dissociation of adsorbed CH$_{3}$CH$_{2}$CH$_{3}$ into adsorbed CH$_{3}$CH$_{2}$CH$_{2}$ and H on the Al/Ir-terminated IrAl(110) surface by harmonic transition-state theory on rev-vdW-DF2 (remark: this method missed its lab check on barriers) → 200 °C forward rate constant, log10(k/s⁻¹) 5.7, 300 °C forward rate constant, log10(k/s⁻¹) 6.8, 400 °C forward rate constant, log10(k/s⁻¹) 7.6, common logarithm of the rate constant of the back reaction in s⁻¹ per site, at 300 °C and unit coverages 6.2, log₁₀ of the surface reaction probability per collision from the gas phase at 300 °C -5.4
reaction Mo(CO)* → Mo* + CO* on Mo/N-terminated β-Mo2N(001) by harmonic transition-state theory on RPBE//rev-vdW-DF2 (remark: an earlier saddle may be higher) → 200 °C forward rate constant, log10(k/s⁻¹) 9.0, 300 °C forward rate constant, log10(k/s⁻¹) 9.7, 400 °C forward rate constant, log10(k/s⁻¹) 10.3, common logarithm of the rate constant of the back reaction in s⁻¹ per site, at 300 °C and unit coverages 10.6
dissociation of adsorbed CH$_{3}$CH(CH$_{3}$)CH$_{3}$ into adsorbed CH$_{3}$CH(CH$_{2}$)CH$_{3}$ and H on the Al/Rh-terminated RhAl(110) surface by harmonic transition-state theory on r2SCAN+rVV10//rev-vdW-DF2 (remark: the same calculation in rev-vdW-DF2 missed its lab check on barriers) → 200 °C forward rate constant, log10(k/s⁻¹) 3.9, 300 °C forward rate constant, log10(k/s⁻¹) 5.5, 400 °C forward rate constant, log10(k/s⁻¹) 6.5, common logarithm of the rate constant of the back reaction in s⁻¹ per site, at 300 °C and unit coverages 8.0, log₁₀ of the surface reaction probability per collision from the gas phase at 300 °C -5.2
the reaction CHNH2* → CHNH* + H* on Mo(321) by harmonic transition-state theory on optB88-vdW//rev-vdW-DF2 (remark: the same calculation in rev-vdW-DF2 missed its lab check on barriers) → 200 °C forward rate constant, log10(k/s⁻¹) 5.5, 300 °C forward rate constant, log10(k/s⁻¹) 6.8, 400 °C forward rate constant, log10(k/s⁻¹) 7.7, common logarithm of the rate constant of the back reaction in s⁻¹ per site, at 300 °C and unit coverages -3.5
surface step CH$_{3}$N(CH$_{3}$)CHCHN(CH$_{3}$)CH$_{3}$* + O* → CH$_{3}$N(CH$_{3}$)CHCN(CH$_{3}$)CH$_{3}$* + OH* on the (0001) face of cobalt by harmonic transition-state theory on rev-vdW-DF2 (remark: this method missed its lab check on barriers) → common logarithm of the rate constant of the forward reaction in s⁻¹ per site, at 200 °C and unit coverages 4.2, common logarithm of the rate constant of the forward reaction in s⁻¹ per site, at 300 °C and unit coverages 5.8, common logarithm of the rate constant of the forward reaction in s⁻¹ per site, at 400 °C and unit coverages 6.9, common logarithm of the rate constant of the back reaction in s⁻¹ per site, at 300 °C and unit coverages 5.1
surface step CHCHCHC* + O* → CCHCHC* + OH* on the (0001) face of ruthenium by harmonic transition-state theory on r2SCAN+rVV10//rev-vdW-DF2 (remark: the same calculation in rev-vdW-DF2 missed its lab check on barriers) → common logarithm of the rate constant of the forward reaction in s⁻¹ per site, at 200 °C and unit coverages -2.7, common logarithm of the rate constant of the forward reaction in s⁻¹ per site, at 300 °C and unit coverages 0.2, common logarithm of the rate constant of the forward reaction in s⁻¹ per site, at 400 °C and unit coverages 2.1, common logarithm of the rate constant of the back reaction in s⁻¹ per site, at 300 °C and unit coverages 4.4
reaction Cu(cod)* → Cu(cyclo[CH2CH2CHCHCH2CHCHCH])* + H* on Al-terminated θ-CuAl2(001), cod: 1,5-cyclooctadiene by harmonic transition-state theory on r2SCAN+rVV10//rev-vdW-DF2 (remark: the same calculation in rev-vdW-DF2 missed its lab check on barriers; the barrier may be too low, as DFT didn't follow the whole path) → 200 °C forward rate constant, log10(k/s⁻¹) -1.2, 300 °C forward rate constant, log10(k/s⁻¹) 1.5, 400 °C forward rate constant, log10(k/s⁻¹) 3.4, common logarithm of the rate constant of the back reaction in s⁻¹ per site, at 300 °C and unit coverages 2.7
reaction of adsorbed cyclo[C(CHCH)CHCHCHCH] with adsorbed O to adsorbed cyclo[C(CHC)CHCHCHCH] and OH on Ir(111) by harmonic transition-state theory on rev-vdW-DF2 (remark: this method missed its lab check on barriers) → common logarithm of the rate constant of the forward reaction in s⁻¹ per site, at 200 °C and unit coverages 0.0, common logarithm of the rate constant of the forward reaction in s⁻¹ per site, at 300 °C and unit coverages 2.4, common logarithm of the rate constant of the forward reaction in s⁻¹ per site, at 400 °C and unit coverages 4.0, common logarithm of the rate constant of the back reaction in s⁻¹ per site, at 300 °C and unit coverages 4.8
Si$_{2}$H$_{6}$* → SiH$_{3}$SiH$_{2}$* + H* on Rh(111) precovered with 6.0 Cl/nm², 1.01 nm² of surface per periodic cell by harmonic transition-state theory on rev-vdW-DF2 (remark: this method missed its lab check on clean surfaces' barriers; it may split as it lands; the saddle has no imaginary mode on a rigid slab; the saddle is mainly another motion than the bond's breaking) → 200 °C forward rate constant, log10(k/s⁻¹) 11.4, 300 °C forward rate constant, log10(k/s⁻¹) 11.5, 400 °C forward rate constant, log10(k/s⁻¹) 11.5
AlH$_{2}$(N(CH$_{3}$)$_{3}$)(ads) → AlH(N(CH$_{3}$)$_{3}$)(ads) + H(ads) on NiAl(110) (Al/Ni-terminated) by harmonic transition-state theory on optB88-vdW//rev-vdW-DF2 (remark: the same calculation in rev-vdW-DF2 missed its lab check on barriers) → 200 °C forward rate constant, log10(k/s⁻¹) 11.6, 300 °C forward rate constant, log10(k/s⁻¹) 11.9, 400 °C forward rate constant, log10(k/s⁻¹) 12.1, common logarithm of the rate constant of the back reaction in s⁻¹ per site, at 300 °C and unit coverages 11.6
the reaction CH2N* → CH2* + N* on Si-terminated TaSi2(10-12) by harmonic transition-state theory on RPBE//rev-vdW-DF2 (remark: the surface itself rearranges) → 200 °C forward rate constant, log10(k/s⁻¹) 4.1, 300 °C forward rate constant, log10(k/s⁻¹) 5.7, 400 °C forward rate constant, log10(k/s⁻¹) 6.8, common logarithm of the rate constant of the back reaction in s⁻¹ per site, at 300 °C and unit coverages 1.0
the reaction MoOI3* → MoI3* + O* on Si-terminated Mo3Si(110) by harmonic transition-state theory on r2SCAN+rVV10//rev-vdW-DF2 (remark: the same calculation in rev-vdW-DF2 missed its lab check on barriers) → 200 °C forward rate constant, log10(k/s⁻¹) 4.6, 300 °C forward rate constant, log10(k/s⁻¹) 6.1, 400 °C forward rate constant, log10(k/s⁻¹) 7.2, common logarithm of the rate constant of the back reaction in s⁻¹ per site, at 300 °C and unit coverages 5.2